m-hafnium oxide, Co at the Hf position, spin-polarized, total moment 3 μB at charge state +2 and 2 μB at charge state +1, not the lowest-energy structure but a metastable one at charge state +2 / DFT (r2SCAN) (remark: the same atoms are lower as another defect; the spin is unsure; one charge would lose its carrier to a band; such energies were too low in their lab check) / vertical emission energy if radiative (electron capture at charge +2) 4.14 eV